With HISS, we obtain for hydrogen interstitial close to the amorphous Al<sub>2</sub>O<sub>3</sub>/amorphous InGaZnO<sub>4</sub> interface (z = 2.1 Å into a-InGaZnO<sub>4</sub> (z = 0 at interface 1), nearest bonded atoms 1 O at q = +1 and 1 Zn at q = -1) (remark: one site in one model; shallow levels aren't counted) a q for E<sub>VBM</sub> ≤ E<sub>F</sub> ≤ E<sub>CBM</sub> in a-InGaZnO<sub>4</sub> of 1 e. With HSE06 hybrid DFT, we obtain for oxygen vacancy (V_O) close to the interface between amorphous SiO<sub>2</sub> and amorphous InGaZnO<sub>4</sub> (at a depth of 2.2 Å in amorphous InGaZnO<sub>4</sub> from interface 2) (remark: one site in one model; shallow levels aren't counted; the defect moves or rebonds away from this site; a lower structure may be missing) a q for E<sub>VBM</sub> ≤ E<sub>F</sub> ≤ E<sub>CBM</sub> in a-InGaZnO<sub>4</sub> of 2 e.